First-principles data

compound, case, theory, remark, segregation energy from its most stable site in bulk Rh (negative if bound) (most stable site) [eV]
Al at the Σ5(001) twist GB in fcc Rh, 1.38 at/nm² of solute, PBEsol, the same calculation in r2SCAN missed its lab check, -0.20